Relaxed structures from a DFT study of CH2C(CH2)NH2 adsorbed on Ni/Si-terminated NiSi(010) (axes b < a < c)

They can include metastable forms and reference structures, such as a clean host or a free molecule. Learned potentials proposed many of the starting structures, and made any amorphous part.

A slab (C3H6NNi40Si40), relaxed in rev-vdW-DF2 with the first 32 atoms held:
90
Lattice="11.2008 0 0 -5.6004 10.3126 0 0 0 22.5" pbc="T T F"
Ni 1.742 0.04 6
Ni 7.342 0.04 6
Si -0.473 0.931 6
Si 5.128 0.931 6
Ni 1.058 2.618 6
Ni 6.659 2.618 6
Si 3.273 3.509 6
Si 8.873 3.509 6
Ni 1.742 5.196 6
Ni 7.343 5.196 6
Si -0.473 6.087 6
Si 5.128 6.087 6
Ni 1.058 7.774 6
Ni 6.659 7.774 6
Si -2.328 8.666 6
Si 3.273 8.666 6
Si 2.328 1.647 7.682
Si 7.928 1.647 7.682
Ni -1.058 2.538 7.682
Ni 4.542 2.538 7.682
Si 0.473 4.225 7.682
Si 6.073 4.225 7.682
Ni -1.742 5.117 7.682
Ni 3.858 5.117 7.682
Si -3.273 6.803 7.682
Si 2.328 6.803 7.682
Ni -1.058 7.695 7.682
Ni 4.542 7.695 7.682
Si 0.473 9.382 7.682
Si 6.073 9.382 7.682
Ni -1.742 10.273 7.682
Ni 3.858 10.273 7.682
Ni 7.361 0.04 9.336
Si -0.453 0.924 9.34
Si 8.828 3.507 9.325
Si -0.43 6.111 9.31
Ni 1.083 7.798 9.347
Si -2.343 8.689 9.324
Ni 1.746 0.054 9.351
Si 5.136 0.947 9.353
Ni 1.077 2.625 9.386
Ni 6.638 2.633 9.368
Si 3.296 3.521 9.38
Ni 1.77 5.205 9.37
Ni 7.307 5.207 9.389
Si 5.091 6.092 9.392
Ni 6.633 7.782 9.355
Si 3.297 8.65 9.375
Ni -1.74 5.14 10.912
Si 7.951 1.615 11.016
Ni -1.091 2.515 10.965
Si 0.386 4.243 10.972
Si -3.216 6.863 10.978
Ni -1.053 7.727 10.952
Si 0.492 9.396 11.026
Si 6.06 9.363 11.03
Ni -1.705 10.276 11.016
Ni 3.877 10.251 11.015
Si 2.36 1.627 11.061
Ni 4.515 2.54 11.103
Si 6.037 4.22 11.081
Si 2.338 6.811 11.056
Ni 4.52 7.678 11.145
Ni 3.876 5.117 11.154
Ni 0.975 2.656 12.462
Ni 1.605 5.253 12.502
Ni 7.44 5.266 12.46
Ni 1.746 0.043 12.563
Ni 7.357 0.074 12.598
Ni 6.715 2.635 12.55
Si 8.842 3.504 12.614
Ni 1.015 7.805 12.568
Ni 6.749 7.827 12.557
Si -0.402 0.885 12.653
Si 5.244 0.897 12.658
Si 3.08 3.527 12.7
Si -0.519 6.095 12.654
Si 5.295 6.089 12.744
Si -2.317 8.645 12.694
Si 3.164 8.653 12.72
C 3.584 3.462 14.638
C 4.699 5.731 14.63
H 3.684 6.14 14.722
H 3.717 2.412 14.935
C 4.746 4.298 14.875
H 2.678 3.881 15.095
H 6.785 4.253 15.07
H 6.003 2.707 15.163
N 5.913 3.725 15.16
H 5.414 6.3 15.24

A slab (C3H6NNi40Si40), relaxed in rev-vdW-DF2 with the first 32 atoms held:
90
Lattice="11.2008 0 0 -5.6004 10.3126 0 0 0 22.5" pbc="T T F"
Ni 1.742 0.04 6
Ni 7.342 0.04 6
Si -0.473 0.931 6
Si 5.128 0.931 6
Ni 1.058 2.618 6
Ni 6.659 2.618 6
Si 3.273 3.509 6
Si 8.873 3.509 6
Ni 1.742 5.196 6
Ni 7.343 5.196 6
Si -0.473 6.087 6
Si 5.128 6.087 6
Ni 1.058 7.774 6
Ni 6.659 7.774 6
Si -2.328 8.666 6
Si 3.273 8.666 6
Si 2.328 1.647 7.682
Si 7.928 1.647 7.682
Ni -1.058 2.538 7.682
Ni 4.542 2.538 7.682
Si 0.473 4.225 7.682
Si 6.073 4.225 7.682
Ni -1.742 5.117 7.682
Ni 3.858 5.117 7.682
Si -3.273 6.803 7.682
Si 2.328 6.803 7.682
Ni -1.058 7.695 7.682
Ni 4.542 7.695 7.682
Si 0.473 9.382 7.682
Si 6.073 9.382 7.682
Ni -1.742 10.273 7.682
Ni 3.858 10.273 7.682
Ni 7.324 0.057 9.344
Si -0.447 0.95 9.318
Ni 1.059 2.635 9.345
Ni 6.641 2.623 9.336
Si 3.26 3.503 9.345
Si 8.86 3.521 9.346
Si 5.17 6.088 9.329
Si 3.237 8.682 9.314
Ni 1.772 0.043 9.357
Si 5.107 0.922 9.372
Ni 1.729 5.2 9.387
Ni 7.359 5.209 9.374
Si -0.49 6.108 9.375
Ni 1.035 7.788 9.371
Ni 6.695 7.788 9.388
Si -2.288 8.667 9.396
Ni 4.542 7.711 10.929
Ni 3.857 10.302 10.944
Si 2.337 1.635 11.034
Si 7.911 1.653 11.017
Ni -1.093 2.532 10.997
Ni 4.521 2.517 11.032
Si 0.437 4.199 11.046
Si 6.044 4.191 11.018
Ni 3.884 5.101 10.975
Si 2.41 6.825 10.98
Si 6.02 9.432 10.981
Ni -1.719 5.117 11.074
Si -3.232 6.808 11.086
Si 0.466 9.392 11.054
Ni -1.717 10.268 11.132
Ni -1.073 7.702 11.166
Ni 1.653 0.093 12.549
Ni 1.794 5.241 12.47
Ni 7.297 5.211 12.539
Ni 1.19 7.827 12.515
Ni 6.58 7.848 12.48
Ni 7.391 0.071 12.567
Ni 1.039 2.628 12.562
Ni 6.654 2.648 12.589
Si 8.765 3.47 12.632
Si 5.18 6.079 12.614
Si -0.485 0.91 12.686
Si 5.239 0.92 12.716
Si 3.181 3.474 12.663
Si -0.321 6.093 12.682
Si 3.323 8.68 12.657
Si -2.474 8.683 12.764
C -0.944 6.138 14.608
H -1.965 5.75 14.688
C -1.976 8.432 14.706
C -0.842 7.551 14.905
H -0.226 5.501 15.14
H 1.204 7.5 15.108
H -2.901 7.996 15.103
N 0.362 8.078 15.14
H 0.502 9.089 15.124
H -1.824 9.444 15.104

A slab (C3H6NNi40Si40), relaxed in rev-vdW-DF2 with the first 32 atoms held:
90
Lattice="11.2008 0 0 -5.6004 10.3126 0 0 0 22.5" pbc="T T F"
Ni 1.742 0.04 6
Ni 7.342 0.04 6
Si -0.473 0.931 6
Si 5.128 0.931 6
Ni 1.058 2.618 6
Ni 6.659 2.618 6
Si 3.273 3.509 6
Si 8.873 3.509 6
Ni 1.742 5.196 6
Ni 7.343 5.196 6
Si -0.473 6.087 6
Si 5.128 6.087 6
Ni 1.058 7.774 6
Ni 6.659 7.774 6
Si -2.328 8.666 6
Si 3.273 8.666 6
Si 2.328 1.647 7.682
Si 7.928 1.647 7.682
Ni -1.058 2.538 7.682
Ni 4.542 2.538 7.682
Si 0.473 4.225 7.682
Si 6.073 4.225 7.682
Ni -1.742 5.117 7.682
Ni 3.858 5.117 7.682
Si -3.273 6.803 7.682
Si 2.328 6.803 7.682
Ni -1.058 7.695 7.682
Ni 4.542 7.695 7.682
Si 0.473 9.382 7.682
Si 6.073 9.382 7.682
Ni -1.742 10.273 7.682
Ni 3.858 10.273 7.682
Si -0.434 0.95 9.312
Ni 1.081 2.639 9.341
Si 8.851 3.527 9.318
Ni 1.764 5.197 9.334
Ni 7.345 5.21 9.346
Si -0.458 6.101 9.347
Si 5.144 6.082 9.343
Si 3.232 8.665 9.329
Ni 1.767 0.05 9.372
Ni 7.308 0.049 9.389
Si 5.09 0.936 9.396
Ni 6.631 2.625 9.357
Si 3.298 3.498 9.375
Ni 1.042 7.791 9.373
Ni 6.675 7.783 9.388
Si -2.307 8.684 9.376
Ni -1.058 2.566 10.941
Ni 3.857 10.293 10.926
Si 7.979 1.697 10.982
Si 0.489 4.232 11.014
Si 6.063 4.213 11.032
Ni -1.707 5.112 10.999
Ni 3.881 5.099 11.028
Si -3.238 6.777 11.049
Si 2.354 6.769 11.019
Ni 4.515 7.676 10.976
Si 5.986 9.404 10.979
Si 2.332 1.662 11.053
Ni 4.518 2.531 11.138
Ni -1.08 7.691 11.078
Si 0.431 9.383 11.087
Ni -1.727 10.283 11.162
Ni 1.609 0.092 12.507
Ni 7.42 0.11 12.478
Ni 1.104 7.789 12.541
Ni 6.604 7.823 12.469
Ni 1.006 2.653 12.566
Ni 6.747 2.672 12.551
Ni 1.745 5.225 12.59
Ni 7.36 5.202 12.564
Si -0.366 6.049 12.639
Si 3.221 8.658 12.619
Si 10.677 0.947 12.655
Si 3.16 3.498 12.723
Si 8.887 3.483 12.687
Si 5.217 6.056 12.654
Si -2.481 8.674 12.683
Si 5.273 0.948 12.761
C -1.867 8.724 14.613
C 4.766 0.708 14.698
H -0.847 8.336 14.699
C -1.97 10.14 14.899
H 5.688 0.275 15.106
N 2.427 0.355 15.129
H 2.287 1.367 15.103
H 4.61 1.722 15.09
H -2.589 8.092 15.143
H -4.017 10.092 15.094

A slab (C3H6NNi40Si40), relaxed in rev-vdW-DF2 with the first 32 atoms held:
90
Lattice="11.2008 0 0 -5.6004 10.3126 0 0 0 22.5" pbc="T T F"
Ni 1.742 0.04 6
Ni 7.342 0.04 6
Si -0.473 0.931 6
Si 5.128 0.931 6
Ni 1.058 2.618 6
Ni 6.659 2.618 6
Si 3.273 3.509 6
Si 8.873 3.509 6
Ni 1.742 5.196 6
Ni 7.343 5.196 6
Si -0.473 6.087 6
Si 5.128 6.087 6
Ni 1.058 7.774 6
Ni 6.659 7.774 6
Si -2.328 8.666 6
Si 3.273 8.666 6
Si 2.328 1.647 7.682
Si 7.928 1.647 7.682
Ni -1.058 2.538 7.682
Ni 4.542 2.538 7.682
Si 0.473 4.225 7.682
Si 6.073 4.225 7.682
Ni -1.742 5.117 7.682
Ni 3.858 5.117 7.682
Si -3.273 6.803 7.682
Si 2.328 6.803 7.682
Ni -1.058 7.695 7.682
Ni 4.542 7.695 7.682
Si 0.473 9.382 7.682
Si 6.073 9.382 7.682
Ni -1.742 10.273 7.682
Ni 3.858 10.273 7.682
Si -0.434 0.938 9.322
Si 8.851 3.521 9.313
Ni 1.765 5.196 9.334
Ni 7.346 5.203 9.331
Si -0.449 6.09 9.335
Si 5.148 6.1 9.34
Si 3.244 8.671 9.338
Ni 1.759 0.052 9.362
Ni 7.316 0.051 9.394
Si 5.104 0.938 9.376
Ni 1.08 2.63 9.361
Ni 6.637 2.625 9.359
Si 3.286 3.485 9.372
Ni 1.047 7.793 9.365
Ni 6.675 7.801 9.41
Si -2.322 8.684 9.351
Ni -1.056 2.568 10.939
Si 7.975 1.69 10.995
Si 0.484 4.245 11.014
Si 6.055 4.208 11.025
Ni -1.7 5.098 10.998
Ni 3.877 5.109 10.996
Si -3.247 6.723 11.025
Si 2.357 6.787 11.011
Ni -1.073 7.682 11.026
Ni 4.523 7.704 10.996
Ni 3.867 10.299 10.961
Si 2.301 1.609 11.095
Ni 4.508 2.521 11.122
Si 0.431 9.382 11.084
Si 6.031 9.452 11.063
Ni -1.732 10.282 11.104
Ni 6.606 7.775 12.446
Ni 7.386 0.11 12.502
Ni 6.734 2.67 12.549
Ni 1.084 7.787 12.547
Si -2.531 8.65 12.509
Ni 1.015 2.685 12.57
Ni 1.745 5.247 12.576
Ni 7.349 5.183 12.574
Si 5.2 6.032 12.649
Si 3.189 8.656 12.622
Ni 1.634 0.109 12.748
Si -0.521 0.997 12.656
Si 5.238 0.964 12.75
Si 3.166 3.533 12.666
Si 8.881 3.472 12.698
Si -0.382 6.056 12.66
H -0.855 8.587 14.428
N -1.872 8.761 14.382
C 4.465 0.776 14.558
C -2.249 10.137 14.688
C 2.033 0.093 14.95
H 4.15 1.78 14.875
H -2.365 8.061 14.95
H 5.315 0.464 15.191
H -4.266 9.602 15.19
H 1.758 1.1 15.262

A slab (C3H6NNi40Si40), relaxed in rev-vdW-DF2 with the first 32 atoms held:
90
Lattice="11.2008 0 0 -5.6004 10.3126 0 0 0 22.5" pbc="T T F"
Ni 1.742 0.04 6
Ni 7.342 0.04 6
Si -0.473 0.931 6
Si 5.128 0.931 6
Ni 1.058 2.618 6
Ni 6.659 2.618 6
Si 3.273 3.509 6
Si 8.873 3.509 6
Ni 1.742 5.196 6
Ni 7.343 5.196 6
Si -0.473 6.087 6
Si 5.128 6.087 6
Ni 1.058 7.774 6
Ni 6.659 7.774 6
Si -2.328 8.666 6
Si 3.273 8.666 6
Si 2.328 1.647 7.682
Si 7.928 1.647 7.682
Ni -1.058 2.538 7.682
Ni 4.542 2.538 7.682
Si 0.473 4.225 7.682
Si 6.073 4.225 7.682
Ni -1.742 5.117 7.682
Ni 3.858 5.117 7.682
Si -3.273 6.803 7.682
Si 2.328 6.803 7.682
Ni -1.058 7.695 7.682
Ni 4.542 7.695 7.682
Si 0.473 9.382 7.682
Si 6.073 9.382 7.682
Ni -1.742 10.273 7.682
Ni 3.858 10.273 7.682
Si -0.421 0.957 9.302
Ni 1.085 2.645 9.347
Si 8.857 3.53 9.317
Ni 7.34 5.207 9.344
Si -0.457 6.102 9.346
Si 5.138 6.078 9.346
Si 3.224 8.655 9.327
Ni 1.773 0.047 9.374
Ni 7.311 0.048 9.389
Si 5.102 0.934 9.382
Ni 6.63 2.629 9.354
Si 3.298 3.5 9.382
Ni 1.759 5.207 9.352
Ni 1.04 7.789 9.364
Ni 6.673 7.777 9.387
Si -2.307 8.674 9.369
Ni 3.867 10.298 10.889
Si 7.987 1.713 10.963
Ni -1.055 2.568 10.952
Si 0.492 4.231 11.029
Si 6.049 4.21 11.034
Ni -1.706 5.111 10.991
Ni 3.863 5.108 11.03
Ni 4.501 7.671 10.969
Si 5.983 9.396 10.975
Si 2.339 1.651 11.058
Si -3.252 6.757 11.054
Si 2.311 6.805 11.077
Ni -1.075 7.69 11.083
Si 0.465 9.351 11.097
Ni -1.707 10.277 11.126
Ni 4.52 2.513 11.15
Ni 7.473 0.126 12.439
Ni 1.605 0.093 12.516
Ni 6.572 7.803 12.473
Si 10.675 0.926 12.65
Ni 1.01 2.638 12.571
Ni 6.746 2.667 12.55
Ni 1.756 5.216 12.602
Ni 7.345 5.192 12.575
Si -0.355 6.034 12.641
Si -2.547 8.684 12.581
Si 3.271 8.68 12.627
Si 5.315 0.907 12.743
Si 3.165 3.479 12.726
Si 8.88 3.484 12.691
Si 5.195 6.035 12.665
Ni 1.1 7.841 12.7
N -1.838 8.452 14.441
C 4.8 0.37 14.568
H -1.664 7.438 14.558
H 3.767 0.71 14.746
C -0.646 9.226 14.763
H -2.632 8.719 15.04
C 0.502 8.567 15.058
H 5.484 0.921 15.229
H 0.516 7.498 15.27
H 1.395 9.138 15.306
